Calculated properties

(101) surface of α-cristobalite SiO2 with a single-silanol density of 4.9 nm⁻², C atom (in C3H8ClOSi; bonded to 3 H and C) of the adsorbed product of the step O-Si(nPr)Cl2* + H2O → O-Si(nPr)Cl(OH)* + HCl (earlier: Si(nPr)Cl3 binds at O-H and loses Cl as HCl), θ = 0.61 nm⁻² by PBEsol ΔSCF on r²SCAN+rVV10 geometries (remark: not checked against measurements; the product may have lower forms) → core-level C 1s binding-energy shift (relative to C bonded to 3 H and C in gaseous Si(nPr)Cl3) -0.89 eV
bare Ru(0001) slab, C atom (bonded to O, and to Ru of the surface) of intact adsorbed CO, θ = 0.99 nm⁻² by PBEsol ΔSCF on r²SCAN+rVV10 geometries (remark: not checked against measurements) → C 1s binding energy shift relative to C bonded to O in gas-phase CO (work function of the adsorbate-free surface added) -5.58 eV